Calculated properties

Formula; Space group; Method; Result
rhombohedral CuSb₃P₆O₂₄; R3; r2SCAN meta-GGA; "P 3p PDOS per atom integrated over occupied states 1.1; normalized first moment of the occupied P 3p projected density of states about the VBM -5.36 eV; O 2p PDOS per atom integrated over occupied states 5.0; normalized first moment of the occupied O 2p projected density of states about the VBM -3.03 eV"
Fe2IrPt5; Pbam; r2SCAN meta-GGA; "Fe 3d PDOS per atom integrated over occupied states 6.4; mean energy of the filled iron 3d states measured from the Fermi level -4.10 eV; Ir 5d PDOS per atom integrated over occupied states 8.0; mean energy of the filled iridium 5d states measured from the Fermi level -3.20 eV; Pt 5d PDOS per atom integrated over occupied states 8.9; mean energy of the filled platinum 5d states measured from the Fermi level -3.81 eV"
Ba2MgBiAs; Cmc21; r2SCAN+rVV10; "As 4s PDOS per atom integrated over occupied states 1.8; normalized first moment of the occupied As 4s projected density of states about the VBM -9.77 eV; As 4p PDOS per atom integrated over occupied states 4.9; normalized first moment of the occupied As 4p projected density of states about the VBM -1.74 eV"
triclinic C₅H₁₈B₉N; P-1; r2SCAN+rVV10; "N 2p PDOS per atom integrated over occupied states 3.5; normalized first moment of the occupied N 2p projected density of states about the VBM -6.59 eV"
orthorhombic Ca₅Si₂As₆; Pbam; r2SCAN meta-GGA; "Si 3p PDOS per atom integrated over occupied states 2.5; As 4s PDOS per atom integrated over occupied states 1.7; normalized first moment of the occupied As 4s projected density of states about the VBM -10.49 eV; As 4p PDOS per atom integrated over occupied states 4.4; normalized first moment of the occupied As 4p projected density of states about the VBM -2.37 eV"
monoclinic IrSe₂Br₁₂; C2/m; r2SCAN+rVV10; "Ir 5d PDOS per atom integrated over occupied states 7.3; normalized first moment of the occupied Ir 5d projected density of states about the VBM -2.93 eV; Se 4p PDOS per atom integrated over occupied states 3.2; Br 4p PDOS per atom integrated over occupied states 5.2; normalized first moment of the occupied Br 4p projected density of states about the VBM -2.24 eV"
monoclinic OsRb₃Cs₂O₆; C2/m; r2SCAN meta-GGA; "Cs 5p PDOS per atom integrated over occupied states 5.9; normalized first moment of the occupied Cs 5p projected density of states about the VBM -9.21 eV; Rb 4p PDOS per atom integrated over occupied states 5.9; normalized first moment of the occupied Rb 4p projected density of states about the VBM -12.10 eV; Os 5d PDOS per atom integrated over occupied states 4.9; normalized first moment of the occupied Os 5d projected density of states about the VBM -6.06 eV"
Heusler GaTaRu₂; -; r2SCAN meta-GGA; "Ru 4d PDOS per atom integrated over occupied states 7.4; mean energy of the filled ruthenium 4d states measured from the Fermi level -3.34 eV; Ta 5d PDOS per atom integrated over occupied states 3.7; mean energy of the filled tantalum 5d states measured from the Fermi level -3.95 eV; Ga 4s PDOS per atom integrated over occupied states 1.1; mean energy of the filled gallium 4s states measured from the Fermi level -8.12 eV"
TiVCr; Imma; r2SCAN meta-GGA; "Ti 3d PDOS per atom integrated over occupied states 2.8; mean energy of the filled titanium 3d states measured from the Fermi level -0.95 eV; V 3d PDOS per atom integrated over occupied states 4.0; mean energy of the filled vanadium 3d states measured from the Fermi level -1.25 eV; Cr 3d PDOS per atom integrated over occupied states 5.3; mean energy of the filled chromium 3d states measured from the Fermi level -1.33 eV"
monoclinic ScY₂Na₃S₆; C2/m; r2SCAN meta-GGA; "Y 4d PDOS per atom integrated over occupied states 1.8; Sc 3d PDOS per atom integrated over occupied states 1.5; S 3p PDOS per atom integrated over occupied states 4.9; normalized first moment of the occupied S 3p projected density of states about the VBM -1.64 eV"
cubic AlRhLi₂; F-43m; r2SCAN meta-GGA; "Rh 4d PDOS per atom integrated over occupied states 8.7; mean energy of the filled rhodium 4d states measured from the Fermi level -2.31 eV; Al 3p PDOS per atom integrated over occupied states 2.3; mean energy of the filled aluminum 3p states measured from the Fermi level -2.59 eV"
tetragonal MoSc₄Si₃; I4/mcm; r2SCAN meta-GGA; "Sc 3d PDOS per atom integrated over occupied states 1.9; mean energy of the filled scandium 3d states measured from the Fermi level -1.85 eV; Mo 4d PDOS per atom integrated over occupied states 5.4; mean energy of the filled molybdenum 4d states measured from the Fermi level -2.18 eV; Si 3p PDOS per atom integrated over occupied states 3.2; mean energy of the filled silicon 3p states measured from the Fermi level -2.82 eV"